* Ge3Si3N8 [Imm2], Ga substituting for Si (6-fold site), 1 in 6: PBEsol a 5.663 Å, length of lattice vector b 5.703 Å, c lattice constant 8.049 Å, mean dopant-site bond length (CN = 6) 2.028 Å, change in average atomic volume 1.961 %
* Ta$_2$V$_3$Mn [No. 166], Ti substituting for Ta, 12.5% Ti: PBEsol a 4.968 Å, c lattice constant 11.87 Å, mean dopant-site bond length (CN = 16) 2.916 Å, change in average atomic volume -0.314 %
* ZrMoSe$_2$Te$_2$ [No. 156]: rev-vdW-DF2 a 3.571 Å, c lattice constant 13.58 Å
* Mg$_3$Cu$_5$ [No. 21]: PBEsol a 5.265 Å, length of lattice vector b 7.866 Å, c lattice constant 5.305 Å, mass per unit volume 5.904 g/cm^3, mean NN distance 2.604 Å, average distance from Cu to its 12 nearest neighbors 2.689 Å
* ScGeBiTe$_4$ [No. 160]: rev-vdW-DF2 a 4.243 Å, c lattice constant 41.15 Å, mass per unit volume 6.498 g/cm^3, mean NN distance 2.957 Å, avg. interlayer spacing 13.72 Å
* ordered In$_{0.5}$Ga$_{0.5}$As$_{0.5}$Sb$_{0.5}$ [No. 160]: LDA a 4.268 Å, c lattice constant 21.16 Å, mass per unit volume 5.688 g/cm^3, mean NN distance 2.585 Å, minimum interatomic distance 2.557 Å
* B2 FeRh [Pm-3m], Mn substituting for Fe, 6.25% Mn: PBE a 3.016 Å, mean dopant-site bond length (CN = 8) 2.635 Å, change in average atomic volume 0.407 %
* beta-tin silicon [No. 141]: PBEsol a 4.770 Å, c lattice constant 2.643 Å
* ordered Mg$_{0.5}$Zn$_{0.5}$Te [No. 115], I substituting for Te, 1 in 16: PBE a 4.516 Å, c lattice constant 6.397 Å, mean dopant-site bond length (CN = 4) 3.017 Å, change in average atomic volume 2.059 %
* NaAlGe [No. 129], Hf substituting for Na, 12.5% Hf: PBEsol a 4.166 Å, c lattice constant 7.276 Å, mean dopant-site bond length (CN = 13) 3.244 Å, change in average atomic volume -0.569 %
* ordered Ga$_{0.5}$Al$_{0.5}$P$_{0.5}$As$_{0.5}$ [No. 160], Si substituting for Ga, 1 in 7: r²SCAN a 3.920 Å, c lattice constant 19.29 Å, mean dopant-site bond length (CN = 4) 2.348 Å, change in average atomic volume -0.767 %
* ordered Sc$_{0.4}$In$_{0.2}$Al$_{0.4}$N [No. 12]: PBEsol a 5.328 Å, length of lattice vector b 3.078 Å, c lattice constant 12.71 Å, mass per unit volume 5.292 g/cm^3, mean NN distance 2.147 Å, average distance from Al to its 6 nearest neighbors 2.096 Å